Q: What does ωB97M-V//ωB97X-D3(BJ) give for the gas-phase electron–SiHFCl collision process yielding the SiHF⁺ fragment ion, a neutral Cl atom and 2 free electrons (remark: not checked against measurements)?
A: The thermochemical threshold energy at 0 K is 12.71 eV.

Q: What does LAK with a full core hole on r²SCAN geometries give for an O atom (neighbours Ga at 1.85 Å (which has 4 O), In at 2.11 Å (5 O), In at 2.13 Å (6 O)) in In-Ga-Zn oxide (amorphous, 3:1:2 metal atomic ratio) (defect-free, quenched sample 4, 1 eV broadening, energy scale calibrated to ZnO's measured peak) (remark: such values missed their lab check; a learned potential made the glass)?
A: The onset of the O K-edge absorption (where the cross-section reaches 0.25 Mb) is 531.85 eV, the centroid of the O K-edge absorption (over 528 to 548 eV) is 538.37 eV, the peak energy of the O K-edge absorption (1st of 2 peaks) is 534.4 eV and the peak energy of the O K-edge absorption (2nd of 2 peaks) is 537.3 eV.

Q: What does r²SCAN + SOC + Boltzmann transport with a constant relaxation time give for Li13Sn5 in P-3m1 (r2SCAN structure) (remark: the same calculation in r2SCAN missed its lab check on Hall coefficients for a constant mean free path; so anisotropic that a polycrystal's value can lie far from the mean)?
A: The ordinary weak-field Hall coefficient at 295 K (negative if electron-like) (field along a) is 3.85 ×10⁻¹⁰ m³/C, the ordinary weak-field Hall coefficient at 295 K (negative if electron-like) (field along c) is 2.70 ×10⁻¹⁰ m³/C and the ordinary weak-field Hall coefficient at 295 K (negative if electron-like) (averaged over directions) is 3.47 ×10⁻¹⁰ m³/C.

Task: estimate the DFT (r2SCAN) result for a Fᵢ center in TaN in P6̄m2 (most stable site, F next to 3 Ta and 6 N).
Answer: Bader charge of F -0.72 e and Bader volume of F 6.5 Å³

Task: estimate the r²SCAN ΔSCF on r²SCAN+rVV10 geometries result for a Cl atom (bonded to 3 Ru of the surface; one of 3 alike) of reacted GeCl4 (split into ClGe (on Ru) and 3 × Cl (on Ru)) on pristine ruthenium (0001) substrate (coverage 0.99 per nm²) (remark: its lab check passed, but had no case like this; other products may be lower).
Answer: core-level Cl 2p3/2 binding energy (from the Fermi level, calibrated to one measured line) 198.78 eV

Task: estimate the optB88-vdW//rev-vdW-DF2 result for the surface reaction CH₃CC(ads) → CH₂CC(ads) + H(ads) on ScSi(010) with mixed Sc/Si termination (c < a < b) (remark: the same calculation in rev-vdW-DF2 missed its lab check).
Answer: activation barrier from the adsorbed reactant 0.81 eV

Q: What does r²SCAN+rVV10 give for one Mo atom on free-standing monolayer 1H-MoS2 with a 21.8° tilt boundary of pentagons and heptagons, with Mo-Mo bonds (where it lands) (remark: this method missed its lab check)?
A: The distance from the sheet's mid-plane is 1.51 Å.

Q: What does DFT (LDA) give for monoclinic HfO₂, space group P21/c, doped with magnesium (3.12% of cation sites) and containing 1.56% compensating oxygen vacancies (stress-free, one quasi-random Hf31MgO63 cell)?
A: The mean static permittivity (at fixed strain) is 17.1, the lowest principal static permittivity (at fixed strain) is 14.1, the middle principal static permittivity (at fixed strain) is 17.8 and the highest principal static permittivity (at fixed strain) is 19.4.

Task: estimate the r²SCAN on r²SCAN+rVV10 geometries result for the reaction Si-O + HF → Si-F + H-O of one molecule with one Si-O bond in densified amorphous SiO2 (at one 1.64 Å bond picked for a low product, with the attacked Si bonded to 4 O, and the leaving O to 2 Si at an angle of 123° to the bond) (remark: not checked against measurements; the glass is a bond-switching model).
Answer: energy of the molecule beside the bond before it reacts (relative to the free gas and the empty glass) 0.20 eV

Task: estimate the r²SCAN on HSE06 geometries result for a N_O center in bixbyite In₂O₃ in Ia3̄ (charge 0, spin 1/2, about C1 symmetry, nucleus: O with 4 In at 2.17 to 2.21 Å, 2.84 Å from the atom with the most spin).
Answer: quadrupole coupling eQVzz/h of ¹⁷O 0.80 MHz and net spin on the atom (in its Voronoi cell) 0.042 electrons

Task: estimate the r²SCAN with HSE06 band edges result for a Cr_Si center in zinc-blende SiC (remark: this method missed its lab check on levels).
Answer: zero phonon line (electron capture at charge +1) 1.64 eV, relaxation energy (electron capture at charge +1) 0.34 eV, mean phonon energy (electron capture at charge +1) 93 meV, lower bound on the Huang Rhys factor (electron capture at charge +1) 3.7, classical barrier to nonradiative capture (electron capture at charge +1) 1.24 eV and emission width at 300 K (electron capture at charge +1) 0.43 eV

Task: estimate the ωB97M-V//ωB97X-D3(BJ) result for gaseous Ta(NtBu)(NEtMe) (name: (tert-butylimido)(ethylmethylamido)tantalum) (remark: not checked against measurements; spin-contaminated).
Answer: anion vertical detachment energy 1.09 eV

Task: estimate the ωB97M-V//r²SCAN+rVV10 result for SiMe3(NMe2) adsorbed on fluorinated monoclinic HfO2(001), with 7.6 bridging F per nm² (coverage 0.95 per nm², intact) (remark: not checked against measurements; one of several forms of this termination; the surface is metastable, as it has a lower form).
Answer: adsorption energy (negative if bound) -1.42 eV

Task: estimate the LAK on r²SCAN geometries result for an O atom (bonded to 2 In and 2 Zn; 3.89 Å from the defect) at an O vacancy (charge 0; the missing O was bonded to 1 Ga and 3 Zn; nearest metals Zn at 1.5 Å, Zn at 1.6 Å, Zn at 1.9 Å, Ga at 2.6 Å and Zn at 3.1 Å) in In-Ga-Zn oxide (amorphous, 1:3:6 metal atomic ratio) (remark: such values missed their lab check; a learned potential made the glass; includes a lasting rearrangement of the glass).
Answer: quadrupole coupling C_Q of ¹⁷O 2.78 MHz

Q: What does RPBE//rev-vdW-DF2 give for the reaction CoCp(CO)2* + H* → Co(CO)2* + CpH* on Al/Co-terminated CoAl(110) (remark: this method puts whole depositions too far uphill; the program warned about an electronic state)?
A: The reaction energy (each species adsorbed separately) is 0.22 eV.

Task: estimate the ωB97X-D3(BJ) result for gaseous InCl(NH3)⁺ (doublet, cation of: amminechloroindium).
Answer: Hirshfeld charge on the In atom 0.77 e, Hirshfeld charge on the Cl atom -0.15 e, Hirshfeld charge on the ammine ligand 0.38 e, Hirshfeld spin population on the In atom 0.72, Hirshfeld spin population on the Cl atom 0.18 and Hirshfeld spin population on the ammine ligand 0.10

Task: estimate the DFT (r2SCAN) result for Si substituting for Mo at the coincidence interface of tetragonal MoSi2(110) with Ru(0001) (substituting on the most open Mo site, one antisite atom per 1.24 nm², matched at 7:19 surface cells, rotated by 4.2°, Ru strained by 1.6% and 1.3%) (remark: not checked against measurements; an idealized interface, with no sites tried inside the Ru; a lower structure may exist; a lower, rearranged form isn't counted).
Answer: segregation energy from a substitutional site in bulk MoSi2 (negative if bound) -3.94 eV

Q: What does HSE06 on r²SCAN+rVV10 geometries give for P42/nmc tetragonal ZrO₂, Al on 6.25% of cation sites, compensating O vacancies on 1.56% of O sites (clamped to the polar phase's (111) plane at +3% biaxial strain, in its own lowest orientation, one quasi-random Zr30Al2O63 cell) (remark: not checked against measurements; the tetragonal cell is distorted, and is tetragonal only on average)?
A: The calculated band gap (counting any defect levels) is 5.5 eV.

Q: What does DFT (r2SCAN) give for the hcp Ru(0001) / 7 atomic planes of N-terminated rock-salt TiN(111) / CsCl-type RuAl(110) junction (listed from the bottom up, matched at 12:10:6 surface cells, strained by up to 3.8%, each crystal's close-packed rows turned from the last one's by 27° then 21°) (remark: this method missed its lab check; an idealized interface; it has moments that may be an artifact)?
A: The work of adhesion (between the lower Ru and the TiN) is 2.73 J/m² and the work of adhesion (between the TiN and the upper RuAl) is 2.75 J/m².

Q: What does harmonic transition-state theory on rev-vdW-DF2 give for the reaction cyclo[CH2CH2CH2CHCH]* → cyclo[CH2CH2CHCHCH]* + H* on Al-terminated Al3Ti(110) (remark: this method missed its lab check on barriers; a lower minimum than the products' lies just after the saddle)?
A: The log10 of the backward rate constant in s⁻¹ (300 °C, per site at unit coverages) is 5.9.

Q: What does DFT (r2SCAN) give for C_Si-V_Si in zinc-blende SiGe (an ordered alloy, net spin 1 μB at charge -1 and 0 μB at charge -2) (remark: the spin is unsure; the same atoms are lower as another defect; such values missed their lab check)?
A: The relaxation energy (charge -1, from the geometry of charge -2) is 0.10 eV, the Huang Rhys factor (charge -1, from the geometry of charge -2) is 7.4, the effective phonon energy (charge -1, along the -1/-2 configuration coordinate) is 13 meV, the relaxation energy (charge -2, from the geometry of charge -1) is 0.11 eV, the Huang Rhys factor (charge -2, from the geometry of charge -1) is 7.7 and the effective phonon energy (charge -2, along the -1/-2 configuration coordinate) is 14 meV.

Q: What does rev-vdW-DF2 give for CHC* dissociation to CH* + C* on C49-TiSi₂(021) (Si termination, a < c < b setting) (remark: this method missed its lab check)?
A: The activation barrier from the adsorbed reactant is 0.79 eV.

Task: estimate the transition-state theory with Eckart tunneling on PBE0-D3(BJ)//ωB97X-D3(BJ) result for the gas-phase reaction MoOCl4 + SiF(OSiH3)3 → MoOCl3F + SiCl(OSiH3)3 (second reactant: a molecular model of a fluoride; surface modeled: silica) (remark: not checked against measurements).
Answer: log10 of the rate constant in cm³ molecule⁻¹ s⁻¹ (100 °C, high-pressure limit) -28.7, log10 of the rate constant in cm³ molecule⁻¹ s⁻¹ (200 °C, high-pressure limit) -26.0, log10 of the rate constant in cm³ molecule⁻¹ s⁻¹ (300 °C, high-pressure limit) -24.3 and log10 of the rate constant in cm³ molecule⁻¹ s⁻¹ (400 °C, high-pressure limit) -23.0

Q: What does DFT (r2SCAN) give for an O atom (bonded to 1 In, 1 Ga and 1 Zn; 2.83 Å from the defect) at interstitial H (charge -1; as a hydroxyl; nearest metals Ga at 2.5 Å, Zn at 2.8 Å, In at 2.9 Å, Ga at 3.0 Å and Zn at 3.3 Å) in In-Ga-Zn oxide (amorphous, 1:1:2 metal atomic ratio) (remark: not checked against measurements; a learned potential made the glass; metals trap two of the electrons, and in HSE06 such forms are almost never as stable as charge +1; includes a lasting rearrangement of the glass; without the cell's charged background, about 0.2 eV higher per unit of positive charge; with the core hole its sign may differ)?
A: The initial-state O 1s binding-energy shift (relative to its element's mean in the defect-free film) is -0.25 eV and the initial-state O 1s binding-energy shift (relative to the same atom without the defect) is 0.02 eV.